## PtAu₃ in Pmm2, #25, Pd_Au (site 1 of 3), 1 of 24 replaced
AM05 results
DOS within ~0.4 eV of E_F: 0.470 states/eV per atom

## HfZrO₄ in I4₁md, #109, Ti_Hf, 1 of 4 replaced
DFT-HSE06 results
lattice parameter a: 7.177 Å
c: 10.15 Å
average nearest-neighbor distance at the 4-coordinate dopant site: 1.868 Å
ΔV_atom/V_atom: -1.922 %

## Y₂CuTe in Cmcm, #63
DFT-PBEsol results
formation enthalpy: -0.79 eV per atom

## Mn₂Ni₁₀AlGa₃ in Amm2, #38
MACE-MPA-0 (machine-learned potential) results
formation enthalpy: -0.27 eV per atom

## Hf2Zr2TiS10 in Cm
r2SCAN+D3(BJ) results
lattice parameter a: 13.22 Å
b lattice parameter: 3.603 Å
c: 13.76 Å

## In₄GaAlAs₆ in C222, #21, Sn_In (site 1 of 2), 1 of 8 replaced
r2SCAN+rVV10+SOC results
remark: doubtful: it includes the strain energy of another functional's geometry
energy of substitution: 1.21 eV

## Pd₈As₂P(100) surface in C2/m, #12, 6.7 Å thick film
DFT-HSE06 results
computed bandgap: 0.00 eV

## AlGa₂N₃(100) surface in Cmc2₁, #36, 14.2 Å thick film
DFT-r2SCAN results
CBM depth below vacuum: 3.38 eV

## AsP₃, Se_As in a sheet, 1 of 12 replaced
DFT-r2SCAN results
total spin moment m_s of the cell: 1 Bohr magnetons
max. atomic spin moment m_s: 0.369 Bohr magnetons

## Ga₇P₂As₄Sb in Cm, #8, neutral As_Ga (site 2 of 7), supercell size: 42 atoms, reference: pure elements
MACE-MPA-0 (machine-learned potential) results
energy of formation: 1.46 eV

## Bi₃SbAsSe₂ in P1̄, #2
DFT-PBEsol results
density: 7.877 g/cm3
nearest-neighbor distance averaged over all atoms: 2.818 Å
lattice parameter a: 7.556 Å
b lattice parameter: 8.293 Å
c: 8.296 Å
mean separation ⟨d⟩ between antimony and its 5 closest neighbors: 3.075 Å

## La₂Au₃AgAl₄ in C222, #21, In_Al (site 2 of 3), 1 of 12 replaced
DFT-HSE06 results
DOS within ~0.4 eV of E_F: 0.428 states/eV per atom